Calculated properties

Within r2SCAN+rVV10, AlBN2 (Pm, #6) ((100) biaxial strain, ε = +0.75%) is found to have an atomic volume of 10 A^3/atom.
MgScYAl (F-43m, #216) was studied in N12-SX, where its atomic volume equals 23 A^3/atom.
ordered Ba0.75Sr0.25O (Pm-3m, #221) was studied in DFT (r2SCAN), where its atomic volume equals 20 A^3/atom.
Within SG4, ordered Sn0.5Ge0.125Si0.375 (Cm, #8) is found to have an atomic volume of 27 A^3/atom.